Crystal, Space group, System, Functional, me* [mₑ]
Al6PAs5, Pm, -3% biaxial strain parallel to (001), DFT (PBEsol), 0.30